r2SCAN on r2SCAN+rVV10 geometries gives a C atom (bonded to O and Mo; C-O 1.14 Å, C-Mo 2.06 Å; one of 2 alike) of intact adsorbed Mo(CO)6 on bare AlN(10-10) (coverage 1.08 per nm²) (remark: a bond of the surface opens) a Bader charge of C (ground state) of 0.88 e, a Bader charge of C (with the core hole, counting its charge) of 0.36 e, an adsorbate's gain of Bader electrons with the core hole (which overstates the charge transfer) of 0.27 and a range of the initial-state C 1s shifts over the like atoms (highest less lowest) of 0.07 eV.
r2SCAN on r2SCAN+rVV10 geometries predicts that a C atom (in C10H10Ni; bonded to H, 2 C and Ni; one of 8 alike) of reacted NiCp2 (turned into C11H13Ni (with CH3 from the slab, on Si)) on α-cristobalite SiO2(101) surface with 2.4 OSi(CH3)3 and 2.4 OH groups per nm² (at a coverage of 0.61/nm²) (remark: one of several forms of this termination; other products may be lower) has a Bader charge of C (ground state) of -0.17 e, a Bader charge of C (with the core hole, counting its charge) of -1.25 e, an adsorbate's gain of Bader electrons with the core hole (which overstates the charge transfer) of 0.15 and a range of the initial-state C 1s shifts over the like atoms (highest less lowest) of 0.33 eV.